Computed values

At the harmonic transition-state theory on rev-vdW-DF2 level, the decomposition of adsorbed Mo(CO)4 to adsorbed Mo(CO)3 and CO over the Mo/N-terminated (001) surface of β-Mo2N (remark: this method missed its lab check on barriers; the saddle has no imaginary mode on a rigid slab) shows a log10 of the backward rate constant in s⁻¹ (300 °C, per site at unit coverages) of 8.0.
At the harmonic transition-state theory on rev-vdW-DF2 level, Mo(N(CH$_3$)$_2$)4* → Mo(CH$_3$NCH$_2$)(N(CH$_3$)$_2$)3* + H* on C-precovered Mo(110) (9.1 C/nm²) (1.75 nm² cell) (remark: this method missed its lab check on clean surfaces' barriers; the surface itself rearranges; the layer rearranges into a lower form than its reference; the layer has a lower arrangement that the search missed; counts from the reactant's rearranged layer; may include a further rebuilding of the surface) shows a log10 of the backward rate constant in s⁻¹ (300 °C, per site at unit coverages) of -1.2.
According to harmonic transition-state theory on rev-vdW-DF2, the reaction Al(CH3CH(CH2)CH3)(Cp)* → Al(CH3CH(CH2)CH3)* + (Cp)* on Al-terminated θ-CuAl2(001) (remark: this method missed its lab check on barriers; the path may not begin at the reactant's pose; no saddle was found on the path) has a log10 of the backward rate constant in s⁻¹ (300 °C, per site at unit coverages) of 10.0.
At the harmonic transition-state theory on RPBE//rev-vdW-DF2 level, H atom transfer from adsorbed Si$_3$H$_8$ to the Si-terminated (112) surface of tetragonal MoSi$_2$, leaving SiH$_3$SiH$_2$SiH$_2$* shows a log10 of the backward rate constant in s⁻¹ (300 °C, per site at unit coverages) of -0.9 and a log10 of the reaction probability per collision from the gas (300 °C) of -11.0.
According to harmonic transition-state theory on r2SCAN+rVV10//rev-vdW-DF2, the reaction O2* → 2 O* on Ru(0001) precovered with 1.3 chd per nm² (1.59 nm² cell, chd: 1,3-cyclohexadiene) (remark: the same calculation in rev-vdW-DF2 missed its lab check on clean surfaces' barriers; the search may have missed a lower arrangement of the layer; the saddle is mainly another motion than the bond's breaking) has a log10 of the backward rate constant in s⁻¹ (300 °C, per site at unit coverages) of -22.0.
According to harmonic transition-state theory on RPBE//rev-vdW-DF2, the elementary step AlH$_3$Br* + TiBr$_3$* → TiHBr$_3$* + AlH$_2$Br* on the Al-terminated (110) surface of γ-TiAl (remark: a bond is so stretched that an adsorbate may be little more than its pieces; further bonds break past the saddle) has a log10 of the backward rate constant in s⁻¹ (300 °C, per site at unit coverages) of 9.9.
At the harmonic transition-state theory on RPBE//rev-vdW-DF2 level, the reaction AlHF* → AlF* + H* on Rh(111) shows a log10 of the backward rate constant in s⁻¹ (300 °C, per site at unit coverages) of 12.7.
According to harmonic transition-state theory on optB88-vdW//rev-vdW-DF2, Cl atom transfer from adsorbed SiClI$_3$ to the Si-terminated (112) surface of tetragonal WSi$_2$, leaving SiI$_3$* (remark: the same calculation in rev-vdW-DF2 missed its lab check on barriers) has a log10 of the backward rate constant in s⁻¹ (300 °C, per site at unit coverages) of -0.9 and a log10 of the reaction probability per collision from the gas (300 °C) of 0.0.